Computed values

Compound  Case  Method  Remark  Solute binding energy relative to a substitutional site in bulk CuAl2, negative if bound [eV]
Co replacing Al at the Σ5 (310) symmetric tilt boundary about [001] in the θ phase CuAl2  substituting on the most open Al site, one solute atom per 0.91 nm²  DFT (r2SCAN)  not checked against measurements; the solute relaxes over 1 Å off that site  -0.53